Computed values

According to DFT-r2SCAN, Pd diffusion along the Σ9 (221)[1-10] symmetric tilt grain boundary in fcc Au (remark: this method missed its lab check) has an energy of the substitutional Pd above the most stable state of Pd there of 0.00 eV, an energy of the pair of substitutional Pd and a vacancy on Au sites above the most stable state of Pd there of 0.38 eV and an energy of the Pd interstitial or interstitialcy above the most stable state of Pd there of 0.75 eV.